First-principles data

P4mm PbTiO3(001) ferroelectric capacitor with RuO2-terminated SrRuO3(001) top and bottom electrodes in short circuit, 13 cation planes thick, ending in PbO, cubic perovskite SrRuO3 strained to fit the film, abrupt single-domain model, at the interface that the polarization points toward; r²SCAN+rVV10 (remark: not checked against measurements); d(outermost film cations–first electrode plane) 1.76 Å; buckling of the interfacial electrode plane 0.10 Å; Bader charge summed over the near half of the electrode, per interface area -2.58 e/nm²; ⟨q_Bader⟩ of the film's outermost O atoms -1.17 e; largest outward offset of the film's O from its terminal cation layer -0.27 Å
a shorted capacitor of polar (Pca21) Hf0.5Zr0.5O2 (001) between W(110) electrodes, 8 cation planes thick, ordered alloy, bcc W strained to fit the film, abrupt single-domain model, polarization counted from cubic fluorite, with 1/2 F added for each outermost cation at its top interface, polarized toward the top interface, at the interface that the polarization points away from; r²SCAN+rVV10 (remark: not checked against measurements); d(outermost film cations–first electrode plane) 2.81 Å; buckling of the interfacial electrode plane 0.23 Å; Bader charge summed over the near half of the electrode, per interface area 3.31 e/nm²; ⟨q_Bader⟩ of the film's outermost O atoms -1.25 e; largest outward offset of the film's O from its terminal cation layer 1.49 Å
Al(111)/wz-Al0.67Sc0.33N(0001)/Al(111) heterostructure under short-circuit conditions, 8 cation planes thick, ordered alloy with zigzag chains of the rarer cation, fcc Al strained to fit the film, abrupt single-domain model, with 1/3 N removed and 1/3 O added for each outermost cation at its top interface, polarized away from the top interface, at the interface that the polarization points away from; r²SCAN+rVV10 (remark: not checked against measurements); d(outermost film cations–first electrode plane) 2.83 Å; buckling of the interfacial electrode plane 0.74 Å; Bader charge summed over the near half of the electrode, per interface area 3.20 e/nm²; ⟨q_Bader⟩ of the film's outermost N atoms -2.30 e; ⟨q_Bader⟩ of the film's outermost O atoms -1.64 e; largest outward offset of the film's N from its terminal cation layer 0.56 Å
P4mm BaTiO3(001) ferroelectric capacitor with SrO-terminated SrRuO3(001) top and bottom electrodes in short circuit, 17 cation planes thick, ending in TiO2, cubic perovskite SrRuO3 strained to fit the film, abrupt single-domain model, with Zr in place of all the outermost cations at its top interface, polarized away from the top interface, at the interface that the polarization points away from; r²SCAN+rVV10 (remark: not checked against measurements); d(outermost film cations–first electrode plane) 2.16 Å; buckling of the interfacial electrode plane 0.06 Å; Bader charge summed over the near half of the electrode, per interface area 1.42 e/nm²; ⟨q_Bader⟩ of the film's outermost O atoms -1.38 e; largest outward offset of the film's O from its terminal cation layer 0.23 Å